With transition-state theory on RPBE//r²SCAN+rVV10, we obtain for the etch step (*Ge)(*Si)(*SiF)SiF + HF(g) → (*Ge)(*Si)SiF2 + *SiHF (HF breaking the Si-Si dimer bond; Ge in place of one of the site's Si neighbours) on Si(100)-(2×1), with one F on each dimer atom (1.18 nm² cell) (remark: r2SCAN+rVV10 missed its lab check on barriers) a log10 of the rate per empty site in s⁻¹ for gas-phase reactant at 1 Torr crossing the barrier at 25 °C of -21.8, a log10 of the rate per empty site in s⁻¹ for gas-phase reactant at 1 Torr crossing the barrier at 250 °C of -11.1 and a log10 of the rate per empty site in s⁻¹ for gas-phase reactant at 1 Torr crossing the barrier at 600 °C of -5.3.
Calculations on a self-supporting film (orientation (100), thickness 0.63 nm) of Mo (molybdenum) [Im-3m, #229] (slab of 4 atomic layers, ordered F adlayer (10.1 atoms/nm²) on the top surface, 300 K, transport along [011]) with r2SCAN (remark: not checked against measurements; for the clean film: magnetic here, unlike the bulk, perhaps spuriously; for the clean film: functionals differ widely on its moments) yield a ballistic conductance ratio G/G_clean (same crystallographic direction) of 0.692.
Calculations on an O atom (bonded to 2 In and 1 Ga; 3.03 Å from the defect) at an O vacancy holding two H (charge +2; as one H on metal and a hydroxyl; the missing O was bonded to 2 In, 1 Ga and 1 Zn; nearest metals Ga at 1.7 Å, Zn at 2.0 Å, In at 2.6 Å, In at 2.9 Å and Ga at 3.1 Å) in amorphous InGaZnO4 of low density (5.53 g/cm³) with r2SCAN (remark: not checked against measurements; a learned potential made the glass; without the cell's charged background, about 0.2 eV higher per unit of positive charge; with the core hole its sign may differ) yield a ΔE_B(O 1s, initial state) with respect to the pristine-film O average of 0.18 eV and an initial-state contribution to the O 1s binding energy shift, referenced to the same atom with no defect present of 0.28 eV.
Calculations on the reaction Si-O + HF → Si-F + H-O of one molecule with one Si-O bond in densified amorphous SiO2 (at one 1.65 Å bond picked for a low transition state, with the attacked Si bonded to 4 O, and the leaving O to 2 Si at an angle of 124° to the bond) with PBE0-D3(BJ) on r²SCAN+rVV10 geometries (remark: the same calculation in r2SCAN+rVV10 missed its lab check on reaction energies; the glass is a bond-switching model) yield an overall reaction energy from the free gas molecule and guest-free glass to the product (negative if downhill) of -0.88 eV.